Computed values

| crystal | symmetry | system | method | result |
|---|---|---|---|---|
| Ba2Ir2Al7In | P2/m | - | HSE06 | energy of formation -0.6 eV/atom |
| Co3Ni | R-3m | (11-20) surface, 6.1 Å film | r²SCAN+rVV10 | work function 4.6 eV |
| tetragonal KNaTa2O6 | P4/mmm | - | SevenNet-0 (machine-learned potential) | bulk modulus 189 GPa |
| tetragonal ScPt2Zn(100) surface | I-4m2 | 5.7 Å thick film | LDA | work function 4.7 eV |